HN(CH3)2 adsorbed on the Ru (10-11) facet / RPBE//rev-vdW-DF2 (remark: the same calculation in rev-vdW-DF2 missed its lab check) / adsorption energy (negative if bound) -0.60 eV / formation energy (against CH4(g), NH3(g) and H2(g)) 1.59 eV